{"formula": "Zr3Pt", "sg": "Pm-3n", "xc": "DFT (r2SCAN)", "n(Zr 4d) per atom summed over filled states": 3.1, "centroid of the occupied Zr 4d PDOS (E_F = 0) [eV]": -1.51, "n(Pt 5d) per atom summed over filled states": 8.8, "centroid of the occupied Pt 5d PDOS (E_F = 0) [eV]": -3.65}
{"formula": "YNi2Te3", "sg": "P21/m", "xc": "DFT (r2SCAN)", "n(Y 4d) per atom summed over filled states": 2.1, "n(Ni 3d) per atom summed over filled states": 8.9, "centroid of the occupied Ni 3d PDOS (E_F = 0) [eV]": -1.79, "n(Te 5s) per atom summed over filled states": 1.8, "centroid of the occupied Te 5s PDOS (E_F = 0) [eV]": -11.57, "n(Te 5p) per atom summed over filled states": 4.4}
{"formula": "C5H6N2O4", "sg": "P-1", "xc": "r²SCAN+rVV10", "n(C 2p) per atom summed over filled states": 2.5, "centroid of the occupied C 2p PDOS (E_VBM = 0) [eV]": -5.20, "n(H 1s) per atom summed over filled states": 0.6, "centroid of the occupied H 1s PDOS (E_VBM = 0) [eV]": -7.27, "n(O 2p) per atom summed over filled states": 4.7, "centroid of the occupied O 2p PDOS (E_VBM = 0) [eV]": -3.40}
{"formula": "C24H20BCs", "sg": "I-42m", "xc": "r²SCAN+rVV10", "n(Cs 5p) per atom summed over filled states": 6.0, "centroid of the occupied Cs 5p PDOS (E_VBM = 0) [eV]": -6.81, "n(B 2p) per atom summed over filled states": 2.3, "centroid of the occupied B 2p PDOS (E_VBM = 0) [eV]": -3.19, "n(C 2p) per atom summed over filled states": 3.2, "centroid of the occupied C 2p PDOS (E_VBM = 0) [eV]": -4.43}
{"formula": "Ca2Ag3Al", "sg": "P63/mmc", "xc": "DFT (r2SCAN)", "n(Ag 4d) per atom summed over filled states": 9.8, "centroid of the occupied Ag 4d PDOS (E_F = 0) [eV]": -5.07, "n(Al 3p) per atom summed over filled states": 3.2, "centroid of the occupied Al 3p PDOS (E_F = 0) [eV]": -2.00}
{"formula": "CeIrGe", "sg": "Pnma", "xc": "DFT (r2SCAN)", "n(Ge 4s) per atom summed over filled states": 1.3, "centroid of the occupied Ge 4s PDOS (E_F = 0) [eV]": -9.00, "n(Ge 4p) per atom summed over filled states": 2.7, "centroid of the occupied Ge 4p PDOS (E_F = 0) [eV]": -3.21}
{"formula": "ZnGaCrO4", "sg": "Imma", "xc": "r²SCAN+U", "n(Cr 3d) per atom summed over filled states": 4.1, "centroid of the occupied Cr 3d PDOS (E_VBM = 0) [eV]": -1.86, "n(O 2p) per atom summed over filled states": 5.1, "centroid of the occupied O 2p PDOS (E_VBM = 0) [eV]": -3.33}
{"formula": "CdZnS2", "sg": "R3m", "xc": "DFT (r2SCAN)", "n(Cd 4d) per atom summed over filled states": 10, "centroid of the occupied Cd 4d PDOS (E_VBM = 0) [eV]": -7.69, "n(Zn 3d) per atom summed over filled states": 10, "centroid of the occupied Zn 3d PDOS (E_VBM = 0) [eV]": -6.15, "n(S 3p) per atom summed over filled states": 5.2, "centroid of the occupied S 3p PDOS (E_VBM = 0) [eV]": -2.34}
{"formula": "RbNaTlSb", "sg": "R3m", "xc": "r²SCAN+rVV10", "n(Rb 4p) per atom summed over filled states": 6.0, "centroid of the occupied Rb 4p PDOS (E_VBM = 0) [eV]": -12.04, "n(Tl 6s) per atom summed over filled states": 1.8, "centroid of the occupied Tl 6s PDOS (E_VBM = 0) [eV]": -5.86, "n(Tl 6p) per atom summed over filled states": 1.6, "n(Sb 5s) per atom summed over filled states": 1.7}
{"formula": "Sr2CeThP4", "sg": "P2/m", "xc": "r²SCAN+rVV10", "n(P 3p) per atom summed over filled states": 4.2, "centroid of the occupied P 3p PDOS (E_VBM = 0) [eV]": -1.22}
{"formula": "La2NiGeO6", "sg": "P21/c", "xc": "r²SCAN+U", "n(La 5d) per atom summed over filled states": 1.1, "centroid of the occupied La 5d PDOS (E_VBM = 0) [eV]": -2.85, "n(La 4f) per atom summed over filled states": 0.2, "centroid of the occupied La 4f PDOS (E_VBM = 0) [eV]": -1.95, "n(Ni 3d) per atom summed over filled states": 8.2, "centroid of the occupied Ni 3d PDOS (E_VBM = 0) [eV]": -2.66}
{"formula": "LaZn3Si2", "sg": "C2/m", "xc": "DFT (r2SCAN)", "n(La 5d) per atom summed over filled states": 2.6, "centroid of the occupied La 5d PDOS (E_F = 0) [eV]": -3.08, "n(La 4f) per atom summed over filled states": 0.2, "centroid of the occupied La 4f PDOS (E_F = 0) [eV]": -1.75, "n(Zn 3d) per atom summed over filled states": 9.9, "centroid of the occupied Zn 3d PDOS (E_F = 0) [eV]": -8.18}